Formula & Symmetry & System & Theory & Remark & Result & expt. \\
\hline
Br3 Ti1 & - & 2D sheet, both in-plane lattice constants changed by -0.75% & GGA-PBEsol & - & maximum local spin moment 0.736 Bohr magnetons; strain energy per atom 0.956 meV/atom; average in-plane stress σ$_{2D}$ (+ tensile, − compressive) -0.299 N/m & - \\
Tl6SiGeF14 & Cmmm & at 1.5 GPa & r²SCAN & - & longest Si–X distance (X = first-shell neighbor) 1.697 angstrom; ΔV/V -3.619 % & - \\
L12 Fe$_3$Ge & - & - & GGA-PBE & without LO-TO splitting & highest-frequency Γ mode without LO–TO splitting 273 cm^-1 & - \\
Ca1 Ge1 Li2 O4 & I$\bar{4}$2m & (001) biaxial strain, ε = -1% & GGA-PBE & doubtful & directionally averaged hole effective mass (harmonic mean) 1.834 m_0 & - \\
Nb2 P3 Ta1 & Fdd2 & - & GGA-PBEsol & doubtful: it includes the strain energy of another functional's geometry & ΔE$_f$ -1.1 eV atom⁻¹ & - \\
Mo1 N6 W5 & P$\bar{6}$m2 & - & revPBE & - & density of states within about 0.4 eV of the Fermi energy 0.536 states/eV per atom & - \\
Y3GaN4 & Cmmm & - & GGA-PBEsol & - & theoretical density 6.115 g/cm3; mean nearest-neighbour distance 2.296 angstrom; cell length a 6.574 angstrom; b-axis lattice constant 9.761 angstrom; cell parameter along the c axis 3.322 angstrom; average nearest-neighbor distance at the 6-coordinate Ga site 2.345 angstrom & - \\
Ag2 Au1 Sn1 & P3m1 & - & GGA-PBE & - & volume per atom 20 Å³/atom & - \\
MgMn6Sn6 & P6/mmm & - & GGA-PBEsol & - & volume per atom 17 Å³/atom & - \\
33R-SiC & R3m & +1.6% axial strain in the [0001] direction & GGA-PBEsol & - & cell length a 3.075 angstrom; cell parameter along the c axis 84.42 angstrom; theoretical density 3.179 g/cm3; mean nearest-neighbour distance 1.889 angstrom; distance from carbon to the closest atom in its first coordination shell 1.888 angstrom; longest C–X distance (X = first-shell neighbor) 1.916 angstrom & unstrained SiC (33R, R3m): a = 3.08, c = 83.1 Å; unstrained SiC (moissanite, P63mc): density = 3.22 g/cm³ (synthetic) \\
Bi1 Sb1 Se1 Te2 & Cm & -2.4% axial strain in the [100] direction & HSE06@PBE & - & computed band gap 0.4 eV & - \\
Ge1 Pd1 Pt5 Si5 & Pm & - & MACE-MPA-0 (machine-learned potential) & - & G$_{VRH}$ 62.90 GPa; Young's modulus (Voigt–Reuss–Hill average) 168.2 GPa & - \\
Mo1 Se2 Te2 W1 & P$\bar{6}$m2 & - & rVV10 & - & volume per atom 24 Å³/atom & - \\
Hg1 Pb1 S1 Se1 & R3m & - & PET-MAD-S 1.6 (machine-learned potential) & without LO-TO splitting & highest-frequency Γ mode without LO–TO splitting 193 cm^-1 & - \\
chalcopyrite LiInSe$_2$ & - & - & MACE-MPA-0 (machine-learned potential) & - & ΔE$_f$ -0.9 eV atom⁻¹ & - \\
Fe2Co3Pd3 & Pmmm & - & EAM (force field) & without LO-TO splitting & highest-frequency Γ mode without LO–TO splitting 260 cm^-1 & - \\
alpha-Al2O3 & R-3c & - & GGA-PBE & - & ΔE$_f$ -3.0 eV atom⁻¹ & formation enthalpy = -1674 kJ/mol (Cr2O3 type, 298 K) \\
Bi3 O6 Sc1 & P$\bar{3}$m1 & - & MACE-MPA-0 (machine-learned potential) & - & second-order elastic constant C$_{11}$ 148.7 GPa; second-order elastic constant C$_{12}$ 104.1 GPa; second-order elastic constant C$_{13}$ 59.58 GPa; second-order elastic constant C$_{33}$ 121.4 GPa; second-order elastic constant C$_{44}$ -16.60 GPa & - \\
MgZn2Se3 & Imm2 & +4.5% uniaxial strain along [001] & WC & - & electron effective mass 0.12 m_0 & - \\
S4 Ta1 W1 & P$\bar{3}$m1 & (0001) biaxial strain, ε = +2.4% & r²SCAN & doubtful & density of states within about 0.4 eV of the Fermi energy 0.314 states/eV per atom & - \\
SrZrGaSb & Amm2 & +2% uniaxial strain along [100] & GGA-PBE & doubtful & strain energy per atom 1.247 meV/atom; applied uniaxial stress (σ > 0 for tension) -0.557 GPa & - \\
In1 Sb1 & - & with the lattice vectors of GaSb & GGA-PBE & - & Hill-averaged Poisson ratio 0.400; polycrystalline longitudinal sound velocity 4.107 km s⁻¹; speed of sound (shear waves, polycrystal) 1.675 km s⁻¹; Θ$_D$ (elastic) 181.8 K & unstrained In1 Sb1 (F-43m): longitudinal speed of sound = 3.59 km/s (293 K), transverse speed of sound = 1.91 km/s (293 K); unstrained In1 Sb1 (sphalerite, F-43m): Poisson's ratio = 0.27; unstrained In1 Sb1 (zincblende, F-43m): Debye temperature = 203 K (300 K) \\
O3 V1 Y1 & Imma & +2% axial strain in the [010] direction & WC & - & net spin moment 0.4 μB/atom & - \\
Sc2InAlO6 & R3 & - & GGA-PBEsol & - & computed minimum direct band gap 3.847 eV & - \\